Computed values

crystal & case & theory & remark & stiffness tensor element c11 [GPa] & stiffness tensor element c12 [GPa] & stiffness tensor element c13 [GPa] & stiffness tensor element c33 [GPa] & stiffness tensor element c44 [GPa] \\
\hline
wurtzite ZnO alloyed with Be at 25% of the cation sites & cell and ions relaxed to zero stress, one Zn36Be12O48 SQS cell, single ferroelectric domain & DFT (LDA) & not checked against measurements & 254 & 139 & 122 & 268 & 52 \\